Computed values

We ran DFT (PBE) on monoclinic Ga₂Al₆P₇Sb in Cm and found that its hole mass (harmonic mean over directions) is 0.292 m_e and its energy of mixing from Ga8P7Sb and Al8P7Sb in the Cm structure is 1.535 meV/atom. We ran DFT (PBEsol) on rhombohedral CdK₄AsP in R3m and found that its hole mass (harmonic mean over directions) is 2.015 m_e, its shear modulus (Hill average) is 8.23 GPa, its Young's modulus (Hill average) is 21.19 GPa, its highest zone-centre vibration of the computed cell is 334.0 cm⁻¹, its energy of mixing from K4CdP2 and K4CdAs2 in the R-3m structure is 0.934 meV/atom and its Poisson's ratio (Hill average) is 0.288. When YSc2In2N5 in Imm2 is calculated with DFT (PBE) (remark: doubtful), the hole mass (harmonic mean over directions) is 0.472 m_e. When monoclinic SnGe₂Si₂₁ in Cm is calculated with GFN1-xTB (tight binding), the hole mass (harmonic mean over directions) is 0.340 m_e, the shear modulus (Hill average) is 42.16 GPa, the Young's modulus (Hill average) is 108.0 GPa, the highest zone-centre vibration of the computed cell is 451.7 cm⁻¹ and the energy of mixing from SnSi7 and GeSi7 in the Cm structure is -14.55 meV/atom.